Calculations on an F atom (bonded to Si of the surface) of reacted XeF2 (split into Xe (with no bond to the surface), CH3F (with CH3 from the slab, with no bond to the surface) and F (on Si)) on Si(111) slab with every first-layer Si terminated by a single CH₃ (adsorption density 0.87 nm⁻²) with r2SCAN on r2SCAN+rVV10 geometries (remark: other products may be lower) yield a F Bader charge (ground state) of -0.89 e, an atoms-in-molecules (AIM) charge on F with the core vacancy present and its charge counted of -0.08 e and an increase in the adsorbate's Bader electron population with the core hole (an overestimate of the charge transfer) of 0.19.